r²SCAN gives the (001) surface of Ag2Ga2Se3S in C2 a surface energy per unit area of 0.4 J m-2. r²SCAN predicts that the (211) surface of SmRh3C in Pm-3m has a surface energy per unit area of 1.9 J m-2.